{"compound": "V10Ga6C", "space_group": "P-31m", "method": "r2SCAN+SOC", "average DOS within approximately ±0.4 eV of the Fermi level [states/eV per atom]": 0.676}
{"compound": "Fe6Co6NiPt", "space_group": "Amm2", "method": "r²SCAN", "average DOS within approximately ±0.4 eV of the Fermi level [states/eV per atom]": 0.761, "DOS spin polarization near E_F [%]": -62.41, "largest atomic spin magnetic moment [μB]": 2.982}
{"compound": "CrMoC", "space_group": "Ima2", "method": "GGA-PBEsol", "atomic volume [Å^3/atom]": 10.2}
{"compound": "IrPt3", "space_group": "Pm-3m", "system": "Rh_{Ir} center, 1 in 8", "method": "HISS", "average DOS within approximately ±0.4 eV of the Fermi level [states/eV per atom]": 0.929}
{"compound": "Ta3As", "space_group": "I-4", "system": "(100) surface, 12.9 Å film", "method": "HSE", "remark": "doubtful: it includes the strain energy of another functional's geometry", "surface energy per unit area [J/m2]": 2.53}
{"compound": "V4AuSiC2", "space_group": "P-6m2", "system": "neutral C_{Si} center, 32-atom cell", "method": "HSE", "average DOS within approximately ±0.4 eV of the Fermi level [states/eV per atom]": 0.451}
{"compound": "Mg5Ag6Al", "space_group": "C2/m", "system": "neutral Mg_{Ag} center (next to 6 Ag, 2 Al and 6 Mg), 24-atom cell", "method": "WC", "average DOS within approximately ±0.4 eV of the Fermi level [states/eV per atom]": 0.278}
{"compound": "TiNbNi", "space_group": "Ima2", "system": "neutral Ni vacancy, 24-atom cell, from the pure elements", "method": "r²SCAN", "energy of formation [eV]": 2.26}
{"compound": "MgYAu2Zn2", "space_group": "P-3m1", "method": "r2SCAN+D3(BJ)", "formation energy [eV per atom]": -0.61}
{"compound": "In3B2P2As3", "space_group": "Cm", "system": "Si_{P} center (3-fold site), 1 in 6", "method": "r²SCAN", "average DOS within approximately ±0.4 eV of the Fermi level [states/eV per atom]": 0.121}
{"compound": "Ta3Nb2TiC6", "space_group": "P1", "system": "neutral V_{C} center (site 5 of 6), 24-atom cell", "method": "HISS", "average DOS within approximately ±0.4 eV of the Fermi level [states/eV per atom]": 0.246}
{"compound": "rock-salt TiC", "system": "Ag_{Ti} center, 1 in 16", "method": "r²SCAN", "average DOS within approximately ±0.4 eV of the Fermi level [states/eV per atom]": 0.183}
{"compound": "CrNi2", "space_group": "I4/mmm", "system": "(001) surface, 16.0 Å film", "method": "r²SCAN", "average distance from each atom to its closest neighbor [Å]": 2.431, "slab thickness between the outermost nuclei [Å]": 14.13, "minimum distance between any two atoms [Å]": 2.422}
{"compound": "Hf3Te2", "space_group": "I4/mmm", "system": "Na_{Hf} center (13-fold site), 1 in 15", "method": "PET-MAD-S 1.6 (machine-learned potential)", "remark": "doubtful: it includes the strain energy of another functional's geometry", "substitution energy [eV]": 1.26}
{"compound": "U2ReAl3", "space_group": "P6_3/mmc", "method": "rVV10", "formation energy [eV per atom]": -0.25}
{"compound": "CuNiCo6Al4", "space_group": "I4/mmm", "method": "PBEsol+SOC", "average DOS within approximately ±0.4 eV of the Fermi level [states/eV per atom]": 0.978, "largest atomic spin magnetic moment [μB]": 0.678, "largest magnitude of the atomic orbital moment μ_L [μB]": 0.080}
{"compound": "MnPtAl", "space_group": "P6_3/mmc", "system": "(11-20) surface, 4.3 Å film", "method": "PBEsol+DMFT", "maximum long-time d-shell magnetic moment in the paramagnetic phase [μB]": 3.741, "largest instantaneous d-shell moment m_inst [μB]": 3.853}
{"compound": "NbIr", "space_group": "Pmma", "system": "Hf_{Nb} center (site 1 of 2), 1 in 12", "method": "DFT-LDA", "remark": "doubtful: it includes the strain energy of another functional's geometry", "substitution energy [eV]": -0.48}
{"compound": "Mn2ZrWO8", "space_group": "Cmmm", "method": "PBEsol+DMFT", "remark": "not the ground state", "maximum long-time d-shell magnetic moment in the paramagnetic phase [μB]": 3.897, "largest instantaneous d-shell moment m_inst [μB]": 3.976}
{"compound": "AuSn", "space_group": "Pnma", "system": "(010) surface, 10.7 Å film", "method": "r²SCAN", "average DOS within approximately ±0.2 eV of the Fermi level [states/eV per atom]": 0.428}
{"compound": "Ti2Nb2GaC3", "space_group": "P6_3/mmc", "system": "Zr_{Ti} center, 25% Zr", "method": "r2SCAN+SOC", "average DOS within approximately ±0.4 eV of the Fermi level [states/eV per atom]": 0.423}
{"compound": "O1-NiO2", "system": "Cu_{Ni} center, 1 in 9", "method": "B3PW91", "calculated energy gap between occupied and unoccupied states [eV]": 0.000, "total spin magnetic moment of the cell [μB]": 1, "largest atomic spin magnetic moment [μB]": 0.607}
{"compound": "Ba2IrPdIn4", "space_group": "Amm2", "system": "(110) surface, 9.8 Å film", "method": "rev-vdW-DF2", "remark": "doubtful: it includes the strain energy of another functional's geometry", "surface energy per unit area [J/m2]": 0.95}
{"compound": "LiMnPO5", "space_group": "P-1", "method": "HSE12", "calculated largest gap near E_F [eV]": 3.352, "calculated energy gap between occupied and unoccupied states [eV]": 3.352, "largest atomic spin magnetic moment [μB]": 2.609}